Computed values

When NiFeO(PO4) (space group Pnma, no. 62) is calculated with r²SCAN+U, the ⟨q_Bader⟩(Ni) is 1.38 e, the ⟨q_Bader⟩(Fe) is 1.97 e, the ⟨q_Bader⟩(P) is 3.90 e and the ⟨q_Bader⟩(O) is -1.45 e.
When SrSbS2I (space group P2_1/m, no. 11) is calculated with r²SCAN+rVV10, the effective mass of electrons is 0.36 m0.
We ran r²SCAN+rVV10 on Sr5Sn2P6 (space group Pbam, no. 55) and found that its B/G is 1.65, its longitudinal wave velocity is 4.69 km s⁻¹, its transverse acoustic velocity is 2.72 km s⁻¹, its average sound velocity is 3.02 km s⁻¹, its Debye temp. is 300 K and its glass limit of κ_lat is 0.63 W/(m K).
We ran HSE06 on CeTiO4 (space group P2/c) and found that its theoretical bandgap energy is 3.3 eV.
When NbPt6Zn (space group P4/mmm, no. 123) is calculated with r2SCAN, the lightness in the CIE L*a*b* color space is 82, the CIELAB a* is -2, the b* is -4 and the metric chroma C*_ab is 5.
We ran r²SCAN + SOC on In(NH3)F3 (space group Aem2, no. 39) and found that its spin-orbit-induced spin splitting in the valence band is 0.00 meV and its conduction band spin-splitting energy is 0.00 meV.
When Mg2TeSe (space group R-3m) is calculated with r2SCAN, the density of states effective mass for electrons is 0.58 m0, the effective density of states in the conduction band at 300 K is 1.1e+19 cm^-3, the energy difference between the first and second conduction bands is 2.26 eV, the hole effective mass is 0.64 m0, the DOS effective mass m*_DOS (holes) is 1.8 m0 and the effective density of states in the valence band at 300 K is 6.2e+19 cm^-3.
We ran r2SCAN on Hf6ZnSe2 (space group P-62m) and found that its intensity reflection coefficient at 450 nm is 51 %, its intensity reflection coefficient at 550 nm is 56 %, its intensity reflection coefficient at 633 nm is 60 % and its intensity reflection coefficient at 650 nm is 60 %.